* Cu1 In2 Pd8, thin (100)-oriented layer, ca. 13 Å thick, in the ordered crystal's own setting: hybrid DFT (HSE06) (remark: doubtful: this k-mesh is coarse for a metal) E$_{vac}$ − E$_F$ 4.29 eV
* Nb3 Pt2 Ti4, thin (10$\bar{1}$0)-oriented layer, ~8 Å thick, indexed on the ordered crystal's axes, outermost Pt replaced by Pd: hybrid DFT (HSE06) (remark: doubtful: this k-mesh is coarse for a metal) E$_{vac}$ − E$_F$ 3.80 eV
* Ag3 Pt1 Zn4, thin (110)-oriented layer, ≈8 Å thick, Ag → In substitution at the outermost Ag sites: DFT (r2SCAN) E$_{vac}$ − E$_F$ 4.33 eV
* Ir1 Ru4(10$\bar{1}$1) (space group R$\bar{3}$m), film thickness 6.9 Å: DFT-PBEsol E$_{vac}$ − E$_F$ 4.79 eV
* Mo5 Nb6 Ru1(001) (space group Immm), film thickness 13.5 Å: HISS E$_{vac}$ − E$_F$ 4.61 eV
* Y2Cu2Ga (space group Immm), (100) surface, 8.2 Å film: DFT-PBEsol E$_{vac}$ − E$_F$ 3.62 eV
* Ag4Cu3 (space group I4/mmm), (101) surface, 8.4 Å film: DFT-PBEsol E$_{vac}$ − E$_F$ 4.37 eV
* Mo2 Nb3 Ru1(010) (space group Cmmm), film thickness 20.2 Å: GAM E$_{vac}$ − E$_F$ 4.20 eV